Formula  Space group  System  Theory  Remark  Result
the reaction W((CH3)3CN)2(N(CH3)2)2* → W((CH3)3CN)(N(CH3)2)2* + (CH3)3CN* on W(110)  -  -  harmonic transition-state theory on rev-vdW-DF2  this method missed its lab check on barriers  log10(k1/s⁻¹), forward step, T = 200 °C 8.0; log10(k1/s⁻¹), forward step, T = 300 °C 9.0; log10(k1/s⁻¹), forward step, T = 400 °C 9.7; log10 of the backward rate constant in site⁻¹ s⁻¹ at 300 °C and unit coverages -7.3; log10 of the probability of reaction per surface impingement from the gas at 300 °C 0.0
ZnSe  -  Li(Zn)–Li(Zn) complex, charge 0, atom: Li with 4 Se at 2.37 to 2.52 Å, part of the defect  r2SCAN  -  ground-state Bader charge of Li 0.84 e
the aqueous cleavage of the Si-N bond of SiF3-NHCH3 (a cluster model of SiCN) by F⁻  -  3 further explicit waters, etchant at 1 mol/L, associative path  ωB97M-V/C-PCM//B3LYP-D4  this method missed its lab check; the change with temperature is unreliable; ωB97M-V's Si-N barriers are far below those from measured etch rates  base-10 logarithm of the per-bond Eyring rate in s⁻¹ at 80 °C and an etchant concentration of 1 mol L⁻¹ 6.8
m-ZrO₂  -  Fᵢ–Ti(Zr) complex, charge -2, spin 1/2, about C1 symmetry, nucleus: Ti with 7 O at 1.97 to 2.44 Å, part of the defect and with the most spin  PBEsol on HSE06 geometries  transition-metal guests' couplings missed their lab check; the orbital term is left out, and may be large  dipolar hyperfine constant T for ⁴⁷Ti (A∥ = a_iso + 2T) 12.5 MHz
gas-phase ligand exchange between MoHCl₄ and SiH₄ to form MoH₂Cl₃ and SiH₃Cl  -  -  ωB97M-V//ωB97X-D3(BJ)  not checked against measurements  heat of reaction ΔH at 298 K -48.9 kJ mol⁻¹; Gibbs free energy of reaction at 100 °C and 1 bar -59.5 kJ mol⁻¹; Gibbs free energy of reaction at 200 °C and 1 bar -62.6 kJ mol⁻¹; Gibbs free energy of reaction at 300 °C and 1 bar -65.8 kJ mol⁻¹; Gibbs free energy of reaction at 400 °C and 1 bar -69.1 kJ mol⁻¹
the gas-phase ligand exchange GeCl3CH3 + Al(CH3)3 → GeCl2(CH3)2 + Al(CH3)2Cl  -  -  transition-state theory with Eckart tunneling on PBE0-D3(BJ)//ωB97X-D3(BJ)  not checked against measurements  log10(k∞/cm³ molecule⁻¹ s⁻¹) at 100 °C -22.6; log10(k∞/cm³ molecule⁻¹ s⁻¹) at 200 °C -21.1; log10(k∞/cm³ molecule⁻¹ s⁻¹) at 300 °C -20.1; log10(k∞/cm³ molecule⁻¹ s⁻¹) at 400 °C -19.4
amorphous indium-zinc oxide (1:5 In:Zn)  -  O atom (bonded to 5 Zn; 3.41 Å from the defect) at an O vacancy with one H 2.3 Å away (charge -1; as H on metal; the missing O was bonded to 1 In and 4 Zn; the metals nearest to the vacant site are Zn at 1.5 Å, Zn at 1.7 Å, Zn at 2.0 Å, Zn at 2.4 Å and In at 2.4 Å)  r2SCAN  such values missed their lab check; a learned potential made the glass; it may ionize in a larger cell; metals trap two of the electrons, and in HSE06 such forms are almost never as stable as charge +1  ¹⁷O quadrupolar coupling constant C_Q -0.93 MHz; electric field gradient asymmetry parameter 0.47
hydroxylated w-ZnO(0001) with a bridging OH coverage of 5.6 nm⁻²  -  surface Zn atom (bonded to 3 O, and to O of the adsorbate; 1.1 Å below the adsorbate-free surface's top heavy atom; one of 2 alike) beside the adsorbed product of the step OH* + AcOH → OAc* + H2O, areal coverage of 0.92 per square nanometer  PBEsol ΔSCF on r²SCAN+rVV10 geometries  the slab has an unscreened polarization field; the slab's own field lowers the top's lines by roughly 0.2 eV against the substrate's; its calibration, in a metal, may not carry over; the product may have lower forms  EB(Zn 2p3/2) (adsorbate-free surface E_vac = 0, calibrated to one experimental line) 1024.30 eV
β-Ga2O3  C2/m  F on O's site next to Mg on Ga's site, charge +1, spin 1/2, on the O site with 3 Ga at a mean 1.91 Å and the Ga site with 6 O at a mean 2.00 Å, about C1 symmetry, nucleus: O with 3 Ga at 1.84 to 1.97 Å, 3.04 Å from the atom with the most spin  HSE06  -  isotropic ¹⁷O hyperfine constant A_iso -3.91 MHz; ¹⁷O anisotropic hfi parameter (A∥ − a)/2 -4.04 MHz; nuclear quadrupole coupling constant of ¹⁷O 4.67 MHz; asymmetry parameter η 0.45; atomic spin population (Voronoi partitioning) 0.021 electrons; s-projected spin magnetization within the atom's PAW sphere 0.001 electrons
α-quartz SiO₂  P3₂21  S(O)–Ga(Si) complex, charge +2, spin 1/2, about C1 symmetry, nucleus: O with 1 S at 1.58 Å and 1 Si at 1.74 Å, 1.58 Å from the atom with the most spin  HSE06  -  ¹⁷O principal hyperfine coupling constant (smallest in magnitude) 9.40 MHz; ¹⁷O A-tensor eigenvalue of intermediate magnitude 10.3 MHz; principal component of A(¹⁷O) with the largest absolute value -83.6 MHz; core spin-polarisation contribution to A_iso(¹⁷O) 25.7 MHz
amorphous gallium-zinc oxide (1:1 Ga:Zn)  -  Zn atom (bonded to 4 O; 2.79 Å from the defect) at interstitial H (charge -1; as a hydroxyl; nearest metals Ga at 2.5 Å, Zn at 2.6 Å, Zn at 2.8 Å, Zn at 2.8 Å and Ga at 3.1 Å)  r2SCAN  such values missed their lab check; a learned potential made the glass; metals trap two of the electrons; includes a lasting rearrangement of the glass  ⁶⁷Zn quadrupole coupling C_Q (eQV_zz/h) -22.1 MHz; electric field gradient asymmetry parameter 0.83
monoclinic HfO2  P21/c  S on O's site next to W on Hf's site, charge -1, spin 3/2, on the O site with 3 Hf at a mean 2.08 Å, about C1 symmetry, nucleus: S with 1 W at 2.29 Å and 2 Hf at 2.40 to 2.49 Å, part of the defect, 2.29 Å from the atom with the most spin  HSE06  the isotropic part lacks core polarization  ³³S Fermi contact hyperfine coupling -3.83 MHz; anisotropic ³³S hyperfine parameter b (A∥ = a + 2b) -1.01 MHz
GaN  -  Si(Ga)–Mn(Ga) complex, charge +1, spin 2, about Cs symmetry, nucleus: Ga with 4 N at 1.93 to 2.01 Å, 3.13 Å from the atom with the most spin, mean of 2 alike  HSE06  the isotropic part lacks core polarization  Fermi contact term for ⁶⁹Ga 11.5 MHz; axial hyperfine coupling constant b of ⁶⁹Ga (with A∥ = a + 2b) 0.74 MHz
bare Rh(111)  -  ordered monolayer of the phosphonic acid C6H7O3P (R-PO(OH)2 → RPO3H* + ½ H2, R = phenyl)  rev-vdW-DF2  not checked against measurements; a small difference, which magnifies errors  incremental reaction energy per added molecule (3.22 → 4.02 nm⁻², negative if exothermic) -2.3 eV; incremental reaction energy per added molecule (4.02 → 4.60 nm⁻², negative if exothermic) -1.0 eV
hydroxylated α-Al2O3(0001), with 15.3 bridging OH per nm²  -  O atom (in C4H10AlO4; bonded to H and O; accepting an H bond from O, donating an H bond to O) of the adsorbed product of the step O-AlMe(OiPr)* + O3 → O-AlMe(OCMe2-OOOH)* (earlier: AlMe2(OiPr) monomer binds at O-H and loses Me as CH4), coverage 0.73 per nm²  PBEsol ΔSCF on r²SCAN+rVV10 geometries  its lab check passed, but had no case like this; the product may have lower forms; less sure, as electrons probably drifted into a level that the hole pulls down  EB(O 1s) (adsorbate-free surface E_vac = 0, calibrated to one experimental line) 537.41 eV; O 1s CLS relative to the substrate component 3.07 eV
O interstitial near the m-HfO₂(001)/a-SiO₂ interface  -  0.3 Å into the monoclinic HfO2 from interface 2, bonded to 2 O at charge +2, bonded to 2 Hf + 1 Si at charge -2, Fermi level at the VBM of monoclinic HfO2, against O2 molecules  HISS  one site in one model; the defect moves or rebonds away from this site; its depth differs with its charge; not checked against measurements  E_f (q = +1) -1.56 eV